Calculations on WCl₅(g) + 5 SiH(CH₃)₃(g) → W(s) + 5 SiCl(CH₃)₃(g) + (5/2) H₂(g) with CCSD(T) with measured sublimation enthalpies yield a ΔrH(298 K) of -5.30 eV.
With CCSD(T) with measured sublimation enthalpies and rev-vdW-DF2's formation energy of the solid, we obtain for the reaction Mo(C6H6)2(g) + 2 SiH2I2(g) → MoSi2(s) + 6 C2H2(g) + 2 H2(g) + 4 I(g) a ΔrH(298 K) of 15.91 eV.
With ωB97M-V with measured sublimation enthalpies and rev-vdW-DF2's formation energy of the solid, we obtain for the reaction Ti(C6H6)2(g) + 2 SiH2I2(g) → TiSi2(s) + C6H6(g) + 3 C2H2(g) + 2 H2(g) + 4 I(g) (remark: this method missed its lab check) a ΔrH(298 K) of 10.42 eV.
Calculations on the reaction Ni(Me-amd)2(g) + 7 CH3CH2OH(g) → Ni(s) + 7 CH2CHOH(g) + 2 N2(g) + 8 CH4(g) (Me-amd: N,N'-dimethylacetamidinate) with ωB97M(2) with measured sublimation enthalpies (remark: the same calculation in ωB97M-V missed its lab check) yield a ΔrH(298 K) of 1.24 eV.